First-principles data

crystal; space group; case; expt.; method; result
HfTe2; -; two-dimensional crystal, two layers, parallel, Te over Te; -; PBE+D3(BJ); "a-axis length 3.893 angstrom; average nearest-neighbor distance ⟨dNN⟩ 2.875 angstrom; distance between the outermost atomic planes 10.96 angstrom; vertical separation of the two layer centers 7.370 angstrom"
Cu2ClBr; Pmc21; -; -; PBEsol; "a-axis length 3.837 angstrom; lattice constant b 6.617 angstrom; length of lattice vector c 6.349 angstrom; theoretical density 4.995 g/cm^3; average nearest-neighbor distance ⟨dNN⟩ 2.316 angstrom; mean nearest-neighbour (NN) distance of copper for a coordination number of 4 2.359 angstrom"
Cd2AsCl; P3m1; -; -; PBE; "a-axis length 4.495 angstrom; length of lattice vector c 7.073 angstrom; theoretical density 4.498 g/cm^3; average nearest-neighbor distance ⟨dNN⟩ 2.641 angstrom; mean nearest-neighbour (NN) distance of arsenic for a coordination number of 4 2.594 angstrom"
GeSb2Se4; -; two-dimensional crystal, two layers, turned 180°, Se over Ge; -; rev-vdW-DF2; "a-axis length 3.998 angstrom; average nearest-neighbor distance ⟨dNN⟩ 2.787 angstrom; distance between the outermost atomic planes 23.78 angstrom; vertical separation of the two layer centers 13.30 angstrom"
TiHfS4; Cmmm; -; -; PBEsol; "a-axis length 8.344 angstrom; lattice constant b 8.416 angstrom; length of lattice vector c 3.502 angstrom; theoretical density 4.788 g/cm^3; average nearest-neighbor distance ⟨dNN⟩ 2.421 angstrom; mean nearest-neighbour (NN) distance of hafnium for a coordination number of 6 2.499 angstrom"
InGaS2; -; sheet, two layers, turned 180°, S over Ga; -; PBE+D3(BJ); "a-axis length 3.732 angstrom; average nearest-neighbor distance ⟨dNN⟩ 2.446 angstrom; distance between the outermost atomic planes 12.83 angstrom; vertical separation of the two layer centers 7.893 angstrom"
NbSeTe; -; sheet, two layers, turned 180°, Se over Te; -; PBE+D3(BJ); "a-axis length 3.527 angstrom; average nearest-neighbor distance ⟨dNN⟩ 2.657 angstrom; distance between the outermost atomic planes 10.57 angstrom; vertical separation of the two layer centers 7.051 angstrom"
TaSSe; -; two-dimensional crystal; -; PBE+D3(BJ); "a-axis length 3.375 angstrom; average nearest-neighbor distance ⟨dNN⟩ 2.514 angstrom; distance between the outermost atomic planes 3.244 angstrom"
InTe; -; two-dimensional crystal, two layers, parallel, Te over Te; -; PBE+D3(BJ); "a-axis length 4.299 angstrom; average nearest-neighbor distance ⟨dNN⟩ 2.822 angstrom; distance between the outermost atomic planes 15.27 angstrom; vertical separation of the two layer centers 9.651 angstrom"
Hg2SSe; P3m1; -; -; PBEsol; "a-axis length 4.252 angstrom; length of lattice vector c 6.963 angstrom; theoretical density 7.803 g/cm^3; average nearest-neighbor distance ⟨dNN⟩ 2.579 angstrom; mean nearest-neighbour (NN) distance of sulfur for a coordination number of 4 2.568 angstrom"
WO2; -; two-dimensional crystal, two layers, turned 180°, O over a hollow; -; rev-vdW-DF2; "a-axis length 2.831 angstrom; average nearest-neighbor distance ⟨dNN⟩ 2.051 angstrom; distance between the outermost atomic planes 7.503 angstrom; vertical separation of the two layer centers 5.024 angstrom"
A15 Nb3Ga; Pm-3n; -; a = 5.171 Å (Cr3Si type, annealed); PBEsol; "a-axis length 5.119 angstrom; theoretical density 8.626 g/cm^3; average nearest-neighbor distance ⟨dNN⟩ 2.635 angstrom; mean nearest-neighbour (NN) distance of gallium for a coordination number of 12 2.862 angstrom"